tetragonal NbCr$_7$ (space group I4/mmm) by r2SCAN (remark: doubtful: a missing or small moment may come from starting with too little spin, or none) -> ΔE$_f$ 0.3 eV/atom
trigonal V$_2$TiS$_5$Te (space group P3m1) by rVV10 -> ΔE$_f$ -0.9 eV/atom
orthorhombic Ba$_2$CdO$_3$ (space group Immm) by PBEsol (remark: doubtful: two programs disagree under PBEsol) -> ΔE$_f$ -2.1 eV/atom
orthorhombic NbCu$_5$ (space group Cmmm) by MACE-MPA-0 (machine-learned potential) -> ΔE$_f$ 0.1 eV/atom
costibite cobalt antimony sulfide by PBEsol -> ΔE$_f$ -0.5 eV/atom
K2Au2Se3S (space group Amm2) by SevenNet-0 (machine-learned potential) -> ΔE$_f$ -0.6 eV/atom
monoclinic NbOFBr$_2$ (space group C2) by r2SCAN+D3(BJ) -> ΔE$_f$ -2.2 eV/atom
tetragonal LaIr$_2$Zn$_2$B (space group P4/mmm) by AM05 -> ΔE$_f$ -0.5 eV/atom
HfZrPtN (space group P-6m2) by HSE06 (remark: doubtful: it includes the strain energy of another functional's geometry) -> ΔE$_f$ -1.3 eV/atom
monoclinic CaInGe (space group C2/m) by PBEsol -> ΔE$_f$ -0.5 eV/atom
triclinic C$_2$BrNO (space group P$\bar{1}$) by r2SCAN+D3(BJ)-ATM -> ΔE$_f$ 0.0 eV/atom
monoclinic KTlCu$_2$Br$_2$Cl$_2$ (space group C2) by SCAN (remark: doubtful: it includes the strain energy of another functional's geometry) -> ΔE$_f$ -1.0 eV/atom
tetragonal Ni$_6$SnAs (space group P4/mmm) by PBEsol -> ΔE$_f$ -0.2 eV/atom
monoclinic BaSrAg$_4$S$_4$ (space group C2/m) by PBEsol -> ΔE$_f$ -0.9 eV/atom
rhombohedral silver tantalate (space group R$\bar{3}$c) by SevenNet-l3i5+D3(BJ) (machine-learned potential) -> ΔE$_f$ -2.0 eV/atom
rhombohedral RbKPtH$_2$ (space group R3m) by PBEsol -> ΔE$_f$ -0.3 eV/atom
trigonal In$_4$N$_3$As (space group P3m1) by PET-OMat-S (machine-learned potential) -> ΔE$_f$ 0.1 eV/atom
HfAuAl (space group P63/mmc) by SCAN (remark: doubtful: it includes the strain energy of another functional's geometry) -> ΔE$_f$ -0.8 eV/atom
tetragonal Rb$_2$PoCl$_6$ (space group I4/m) by LDA -> ΔE$_f$ -1.5 eV/atom
tetragonal In$_2$GaAsSb$_2$ (space group I$\bar{4}$m2) by PET-MAD-S 1.6 (machine-learned potential) -> ΔE$_f$ -0.3 eV/atom
rhombohedral bismuth ferrite (space group R$\bar{3}$c) by vdW-DF-cx (remark: doubtful) -> ΔE$_f$ -1.4 eV/atom
tetragonal KAg$_2$CuO$_2$ (space group I4/mmm) by LAK (remark: doubtful: it includes the strain energy of another functional's geometry) -> ΔE$_f$ -0.6 eV/atom
orthorhombic IrGaS (space group Pmn2$_1$) by HSE06 -> ΔE$_f$ -0.6 eV/atom
hexagonal W$_2$Mo$_3$C$_5$ (space group P$\bar{6}$m2) by r2SCAN -> ΔE$_f$ -0.2 eV/atom